Calculated properties

alpha-quartz SiO2 (P3_221), Sc on the Si site, charge +1, spin 1, about C1 symmetry, nucleus: O with 1 Si at 1.67 Å and 1 Sc at 2.18 Å, 2.9 Å from the atom with the most spin / hybrid DFT (HSE06) (remark: a lower, rearranged state exists) / oxygen-17 hyperfine interaction tensor eigenvalue closest to zero: 38.8 MHz / ¹⁷O HFC principal value Aii (second largest in magnitude): 39.4 MHz / principal component of A(¹⁷O) with the largest absolute value: -152 MHz / core-polarization contribution to the ¹⁷O isotropic hyperfine coupling constant: 53.5 MHz
monoclinic HfO2, H-H pair (H_i–H_i), charge -1, spin 1/2, about Ci symmetry, nucleus: O with 4 Hf at 2.13 to 2.24 Å, 4.08 Å from the atom with the most spin, mean of 2 alike / hybrid DFT (HSE06) (remark: this charge is never the stable one) / oxygen-17 hyperfine interaction tensor eigenvalue closest to zero: -2.34 MHz / ¹⁷O HFC principal value Aii (second largest in magnitude): -2.57 MHz / principal component of A(¹⁷O) with the largest absolute value: -4.67 MHz / core-polarization contribution to the ¹⁷O isotropic hyperfine coupling constant: 0.28 MHz